DFT results

| Crystal | Symmetry | Case | Method | ρ(300 K) [μΩ cm] |
|---|---|---|---|---|
| ordered TiTa0.5Nb0.5Ru2 | P4/mmm | - | r²SCAN | 49 |
| Ir3Pt | Cmmm | - | r²SCAN | 8 |
| Zr3BN | R-3 | - | GGA-PBEsol | 94 |
| RhCuAl4 | P3m1 | - | GGA-PBEsol | 8 |
| ScCaGe2 | Amm2 | in the unit cell of YScGe2 | r²SCAN | 49 |
| PdRh2Nb | P4/mmm | - | r²SCAN | 20 |
| GaNi4Sc | F-43m | - | r²SCAN | 42 |
| Ba2Ga | I4/mmm | - | GGA-PBEsol | 35 |
| Lu4O | Pm-3m | - | GGA-PBEsol | 51 |
| InAgNiMg | F-43m | - | GGA-PBEsol | 7 |
| NbTa5N6 | P-6 | - | r²SCAN | 14 |
| WVHf | P4/nmm | - | r²SCAN | 44 |
| ZnY3 | P4/mmm | - | GGA-PBEsol | 60 |
| Zn2AuMg | I4/mmm | - | r²SCAN | 7 |
| BaZn | R-3m | - | r²SCAN | 53 |
| SnZr2Mg | I4/mmm | - | r²SCAN | 18 |